Simulation summary

1. intermetallic RuIrCo [P3m1, No. 156], under an applied pressure of 12 GPa: GGA-PBEsol (remark: doubtful) spin-orbit-induced magnetic anisotropy energy (positive for an easy axis) 0.114 meV/atom, MAE per unit volume (positive for easy-axis anisotropy) 1.492 MJ/m³